- ordered Hf0.5Zr0.5SeTe, nanosheet, +3% uniaxial strain along a shortest lattice vector: PET-MAD-S 1.6 (machine-learned potential) ΔE vs. the undeformed cell 6.458 meV/atom, uniaxial membrane stress (negative in compression) 1.551 N/m
- CoFeNi [#44], -1% uniaxial strain along [010]: PET-OMat-S (machine-learned potential) ΔE vs. the undeformed cell 0.353 meV/atom, σ (uniaxial, tension positive) -1.012 GPa
- Cd4O4PY [#123], +2.4% biaxial strain in the (001) plane, other dimensions held: CHGNet 0.3.0 (machine-learned potential) ΔE vs. the undeformed cell 14.16 meV/atom, mean biaxial stress (tension positive) 5.355 GPa
- GaAlP2 [P-4m2], +1.5% biaxial strain in the (001) plane, other dimensions held: GFN1-xTB (tight binding) ΔE vs. the undeformed cell 4.629 meV/atom, mean biaxial stress (tension positive) 2.175 GPa